Computed values

harmonic transition-state theory on optB88-vdW//rev-vdW-DF2 run on *Al(C2H5)Cl → *Al(C2H5) + *Cl on Ni2Al3(10-11) (Al-terminated) (remark: the same calculation in rev-vdW-DF2 missed its lab check on barriers) finished: log10 k_fwd (s⁻¹) at 200 °C = 12.0, log10 k_fwd (s⁻¹) at 300 °C = 12.0, log10 k_fwd (s⁻¹) at 400 °C = 12.1, log10(k_rev/s⁻¹) at 300 °C, per site at unit coverages = 8.0
harmonic transition-state theory on r2SCAN+rVV10//rev-vdW-DF2 run on the reaction CH3CCH* → CH2CCH* + H* on Rh(100) (remark: the same calculation in rev-vdW-DF2 missed its lab check on barriers) finished: log10 k_fwd (s⁻¹) at 200 °C = 8.3, log10 k_fwd (s⁻¹) at 300 °C = 9.0, log10 k_fwd (s⁻¹) at 400 °C = 9.5, log10(k_rev/s⁻¹) at 300 °C, per site at unit coverages = 7.8, log10 of the probability of reaction per surface impingement from the gas at 300 °C = 0.0
harmonic transition-state theory on r2SCAN+rVV10//rev-vdW-DF2 run on reaction Ni(CH3N(CH3)CH2C(CH3)O)(dmap)* → Ni(dmap)* + CH3N(CH3)CH2C(CH3)O* on Al-terminated NiAl(100), dmap: 1-dimethylamino-2-propoxide (remark: the same calculation in rev-vdW-DF2 missed its lab check on barriers; close to its periodic image, so may depend on the cell's size; an earlier saddle may be higher) finished: log10 k_fwd (s⁻¹) at 200 °C = 6.9, log10 k_fwd (s⁻¹) at 300 °C = 8.0, log10 k_fwd (s⁻¹) at 400 °C = 8.8
harmonic transition-state theory on rev-vdW-DF2 run on the reaction CH3CH(CH3)OH* → CH3C(CH3)OH* + H* on Ru(0001) precovered with 1.3 cod per nm², 1.59 nm² cell, cod: 1,5-cyclooctadiene (remark: this method missed its lab check on clean surfaces' barriers; may be too fast, as any rise to the separated fragments isn't counted) finished: log10 k_fwd (s⁻¹) at 200 °C = 5.0, log10 k_fwd (s⁻¹) at 300 °C = 6.3, log10 k_fwd (s⁻¹) at 400 °C = 7.2
harmonic transition-state theory on optB88-vdW//rev-vdW-DF2 run on reaction Ir(EtCp)(cod)* → Ir(cyclo[CCH2CH2CHCHCH2CH2CH])(EtCp)* + H* on Ir(111) precovered with 5.6 CO per nm², 1.61 nm² cell, cod: 1,5-cyclooctadiene (remark: the same calculation in rev-vdW-DF2 missed its lab check on clean surfaces' barriers; the barrier may be too high, as the path starts above the reactants' lowest state; may be too fast, as any rise to the separated fragments isn't counted) finished: log10 k_fwd (s⁻¹) at 200 °C = 1.9, log10 k_fwd (s⁻¹) at 300 °C = 3.7, log10 k_fwd (s⁻¹) at 400 °C = 5.1
harmonic transition-state theory on rev-vdW-DF2 run on step 1,3-cyclohexadiene* → cyclo[CH2CHCHCHCHCH]* + H* on Mo(110) bearing a precoverage of 1.8 CH2CHCHCH2 per nm², 1.12 nm² cell, chd: 1,3-cyclohexadiene (remark: this method missed its lab check on clean surfaces' barriers; the layer has a lower arrangement that the search missed; may be too fast, as any rise to the separated fragments isn't counted) finished: log10 k_fwd (s⁻¹) at 200 °C = 12.1, log10 k_fwd (s⁻¹) at 300 °C = 12.3, log10 k_fwd (s⁻¹) at 400 °C = 12.4
harmonic transition-state theory on rev-vdW-DF2 run on the reaction Hf(N(CH3)2)(NH3)(Cp)* → Hf(HN(CH3)2)(NH2)(Cp)* on Hf/N-terminated HfN(100) (remark: this method missed its lab check on barriers; only an estimate, as no saddle converged) finished: log10 k_fwd (s⁻¹) at 200 °C = 0.9, log10 k_fwd (s⁻¹) at 300 °C = 3.1, log10 k_fwd (s⁻¹) at 400 °C = 4.7, log10 kr (s⁻¹) for the reverse reaction at 300 °C = 2.0
harmonic transition-state theory on optB88-vdW//rev-vdW-DF2 run on the reaction SiH3Cl* → SiH3* + Cl* on Co/Si-terminated CoSi(100) precovered with 1.3 iPr-amd per nm², 1.56 nm² cell, iPr-amd: N,N'-diisopropylacetamidinate (remark: the same calculation in rev-vdW-DF2 missed its lab check on clean surfaces' barriers; it may split as it lands; the barrier may be too high, as the path starts above the reactants' lowest state) finished: log10 k_fwd (s⁻¹) at 200 °C = 6.2, log10 k_fwd (s⁻¹) at 300 °C = 7.4, log10 k_fwd (s⁻¹) at 400 °C = 8.2